[DFT (LDA)] nickel monoaluminide [#198], on the lattice of NiSi: density of electronic states g(E) within roughly 0.2 eV on either side of the Fermi level = 0.283 states/eV per atom